Calculated properties

When Hf2Ti2Al3 (Cmmm) is calculated with r²SCAN, the lattice constant a is 5.240 Å, the lattice constant b is 9.078 Å, the lattice constant c is 5.161 Å, the density is 7.219 g/cm³, the mean distance to the nearest neighbour is 2.667 Å and the mean distance from Hf to its 15 nearest neighbours is 3.104 Å.

When a Lu dopant on a La site in orthorhombic NaLaC2O6 (Pmc2_1) (1 in every 4 substituted) is calculated with r²SCAN, the lattice constant a is 5.135 Å, the lattice constant b is 6.374 Å, the lattice constant c is 7.077 Å, the mean distance from the doped site to its 13 nearest neighbours is 2.582 Å and the change in volume per atom is -3.224 %.